Simulation summary

CuCd2AlS4 (copper cadmium aluminum sulfide) [I-4] (at the lattice parameters of CuHg2AlS4) was studied in PET-OMAD-S (machine-learned potential) (remark: without LO-TO splitting), where its highest Γ-point phonon frequency equals 420 1/cm. Cs2Na2HgAs2 (cesium sodium mercury arsenide) [R-3m] was studied in PBEsol+SOC, where its electron effective mass equals 0.28 mₑ. LiLu2RuO6 (lithium lutetium ruthenium oxide) [P21/c] was studied in PBEsol, where its lowest Γ-point phonon frequency excluding acoustic modes (imaginary reported as negative) equals 57.15 1/cm. YAgTe2 (yttrium silver telluride) [P-3m1] was studied in PBEsol (remark: doubtful: the gap is so narrow that the bands may be inverted), where its hole eff. mass (directional harmonic avg.) equals 0.193 mₑ. Within B1WC, ordered Ga0.2In0.8As0.6Sb0.4 [R3m] is found to have a computed bandgap energy of 0.00 eV. Within PBEsol, SrMn2Sb2 (strontium manganese antimonide) [P-3m1] (remark: not the ground state; without LO-TO splitting) is found to have a highest Γ-point phonon frequency of 241 1/cm. Within SevenNet-l3i5+D3(BJ) (machine-learned potential), CdHgSeTe [R3m] (+2% biaxial strain in the (0001) plane) is found to have a lowest Γ-point phonon frequency excluding acoustic modes (imaginary reported as negative) of 18.59 1/cm. Ti4C (titanium carbide) [I41/amd] (at the lattice parameters of V4C) was studied in HSE06, where its computed bandgap energy equals 0.00 eV. Within PBEsol+SOC, VFeO3 (vanadium iron oxide) [R3c] is found to have a computed bandgap energy of 0.00 eV. MgHgZnSe3 (magnesium mercury zinc selenide) [P3m1] ((11-20) biaxial strain, ε = -1%) was studied in LDA, where its strain energy per atom equals 1.367 meV atom⁻¹ and its half-trace of the in-plane stress tensor (compression negative) equals -0.875 GPa. Within PET-MAD-S 1.6 (machine-learned potential), Ti2MoGa2 intermetallic [C2/m] is found to have a lowest Γ-point phonon frequency excluding acoustic modes (imaginary reported as negative) of 114.2 1/cm. Within LDA, Ba2IrZnO6 (barium iridium zinc oxide) [Fm-3m] ((001) biaxial strain, ε = -2%) (remark: not the ground state) is found to have a mean density of states in a window of roughly ±0.2 eV centred on E_F of 0.705 states/eV per atom, a spin polarization near the Fermi level of 17.35 % and a highest spin moment of any atom of 0.800 Bohr magnetons. Sn4Se7S [R3m] was studied in HSE06, where its V/N equals 26.7 Å^3/atom. Y3IrZn2Al3 [P-62m] was studied in PBEsol, where its formation energy equals -0.63 eV atom⁻¹. Within LDA, AlCl3 [R-3] (at 3 GPa) (remark: without LO-TO splitting) is found to have a highest Γ-point phonon frequency of 468 1/cm. 1T-VSe2 [P-3m1] (+2% uniaxial strain along [0001]) was studied in r2SCAN+rVV10, where its total magnetic moment per atom equals 0.36 μ_B/atom.